First-principles data

Within DFT-r2SCAN, tetragonal Mn₅Al₂Si₃ (#123) is found to have a ΔHf of -0.10 eV per atom.

orthorhombic Ti₂TaC (#70) (without spin polarization) was studied in DFT-r2SCAN, where its ΔHf equals -0.42 eV per atom.

monoclinic Cu₃Si₂Bi₃ (#14) was studied in r²SCAN+rVV10, where its ΔHf equals 0.05 eV per atom.

Within r²SCAN+rVV10, monoclinic CuCo₂Se₃ (#12) is found to have a ΔHf of -0.25 eV per atom.

Within DFT-PBEsol, trigonal SrSn₂Sb₂As₄ (#164) is found to have a ΔHf of -0.31 eV per atom.

Within DFT-r2SCAN, orthorhombic Ba₄CuInBi₄ (#62) is found to have a ΔHf of -0.88 eV per atom.

Within DFT-r2SCAN, monoclinic PtInSi₂ (#11) is found to have a ΔHf of -0.36 eV per atom.

Within r²SCAN+rVV10, Al4As2Se3 (Cm) is found to have a ΔHf of -0.82 eV per atom.

Within DFT-r2SCAN, NbFe2Rh3 (P-3m1) is found to have a ΔHf of -0.31 eV per atom.

Within DFT-r2SCAN, orthorhombic Al₂NbO₅ (#58) is found to have a ΔHf of -2.97 eV per atom.

orthorhombic TcCo₂Pt (#63) was studied in DFT-PBEsol, where its ΔHf equals -0.05 eV per atom.

monoclinic Sc₂WO₅ (#12) was studied in DFT-r2SCAN, where its ΔHf equals -3.15 eV per atom.

Within r²SCAN+rVV10, hexagonal PdCu₂Sb₂ (#194) is found to have a ΔHf of -0.16 eV per atom.

cubic Ba₂ZrTiO₆ (#225) was studied in DFT-r2SCAN, where its ΔHf equals -3.50 eV per atom.

Within DFT-r2SCAN, hexagonal ZrOsSi (#189) is found to have a ΔHf of -0.90 eV per atom.

Within DFT-r2SCAN, rhombohedral Be₁₃C₅N₂ (#160) is found to have a ΔHf of -0.47 eV per atom.

monoclinic Ta₇Si (#11) was studied in DFT-r2SCAN, where its ΔHf equals -0.22 eV per atom.

monoclinic Bi₃GaTe₆ (#14) was studied in DFT-r2SCAN, where its ΔHf equals -0.30 eV per atom.

monoclinic Pt₃AgO (#10) was studied in DFT-r2SCAN, where its ΔHf equals -0.17 eV per atom.

orthorhombic AsF₃ (#33) was studied in r²SCAN+rVV10, where its ΔHf equals -2.30 eV per atom.

CuCdO2 (I41/a) was studied in DFT-r2SCAN, where its ΔHf equals -0.88 eV per atom.

Within DFT-r2SCAN, hexagonal Ti₆Cr₆Ge₅Sb (#189) is found to have a ΔHf of -0.39 eV per atom.

Within rev-vdW-DF2, Si2Te3 (R-3) is found to have a ΔHf of -0.03 eV per atom. Experiment gives Si2Te3 (P-31c) a formation enthalpy of -18.3 kcal/mol, or -0.159 eV/atom (mass spectrometry of vapour).

Within DFT-r2SCAN, monoclinic Ca₅(BO₃)₃F (#8) is found to have a ΔHf of -3.23 eV per atom.